First-principles data

rev-vdW-DF2 run on CO2 adsorbed on the mixed aluminum/cobalt-terminated (110) face of CoAl already covered with 6.6 CO species per square nanometer, 0.91 nm² cell (remark: the layer rearranges into a higher form than its reference, and a lower one may exist) finished: smallest bond length between O of the adsorbate and Al of the surface = 1.91 Å, smallest bond length between C of the adsorbate and Co of the surface = 1.90 Å, smallest bond length between C of the adsorbate and Al of the surface = 2.37 Å, intra-adsorbate O–C bond length = 1.32 Å
rev-vdW-DF2 run on dmap adsorbed on Al/Cu-terminated θ-CuAl2(101), dmap: 1-dimethylamino-2-propoxide finished: smallest bond length between O of the adsorbate and Al of the surface = 1.92 Å, smallest bond length between N of the adsorbate and Al of the surface = 2.19 Å, C-C bond length of the adsorbed species = 1.52 Å, intra-adsorbate C–O bond length = 1.45 Å, intra-adsorbate C–N bond length = 1.48 Å